Calculated properties

compound, space group, case, functional, remark, result
Y6Se2S3, C2/m, "Hf substituting for Y (next to 6 S), 1 in 18", HSE03, -, electronic DOS in a window of about ±0.4 eV centered on the Fermi energy 0.548 states/eV per atom
TiTa₂VC₃, "R3m, rhombohedral", "neutral vanadium-on-tantalum antisite defect (site 2 of 2), 28-atom supercell, elemental reference states", GGA-PBEsol, -, energy of formation 0.50 eV
In₄AlN₃P₂ (112̄0), "R3m, rhombohedral", film 7.3 angstroms in thickness, BEEF-vdW, -, E_vac − E_VBM 5.35 eV
FrMnO₆At, "P312, trigonal", -, GGA-PBEsol, "not the ground state; doubtful: the moment doesn't fit the electron count, so bands are partly filled on this k-mesh", largest local spin magnetic moment μ_spin 2.230 μB
Zr3InC, Cmcm, "Ga substituting for In, 1 in 6", HSE, -, electronic DOS in a window of about ±0.4 eV centered on the Fermi energy 0.470 states/eV per atom
HfZr12Al3, P4/mmm, "neutral Al vacancy (site 2 of 2), 32-atom cell", r²SCAN, -, electronic DOS in a window of about ±0.4 eV centered on the Fermi energy 1.041 states/eV per atom
NaCuZnSnS₄, "I4̄, tetragonal", -, r²SCAN, -, atomic volume 22.1 Å³/atom
BiSF, "P3m1, trigonal", "sheet, 2-layer-thick film", DFT-LDA, doubtful, E_vac − E_CBM 6.13 eV
Sc₂Se, -, "(100) film, about 7 Å thick, with silver in place of the outermost scandium", rev-vdW-DF2, -, vacuum work function 4.29 eV
CaMgTaN₃, "P2₁/m, monoclinic", -, GGA-PBEsol, -, atomic volume 11.6 Å³/atom
AuAgIn₄ (101), "P4/mmm, tetragonal", film 15.1 angstroms in thickness, r2SCAN+SOC, -, vacuum work function 4.12 eV
La₆In₂Al, "P6̄2m, hexagonal", -, r²SCAN, -, formation energy -0.40 eV atom⁻¹
Sr₂Cu₆As₅ (101), "I4/mmm, tetragonal", film 12.4 angstroms in thickness, r²SCAN, "doubtful: the cells may differ in a second way, such as a distortion that only some of them made, so their differences needn't come from the stated change", electronic DOS in a window of about ±0.2 eV centered on the Fermi energy 0.328 states/eV per atom
NbSnS₃Se, "Pm, monoclinic", -, rVV10, -, atomic volume 23.7 Å³/atom
Pd₁₄ZnAl, "P4/mmm, tetragonal", "nickel substituting for palladium (site 1 of 5), 1 out of 28", r²SCAN, -, ΔE_sub 0.52 eV
Ba₂SrCl₆, "P6̄2m, hexagonal", "sulfur substituting for chlorine (12-fold site), 1 out of 36", r²SCAN, -, net spin magnetisation per cell 1 μB; largest local spin magnetic moment μ_spin 0.773 μB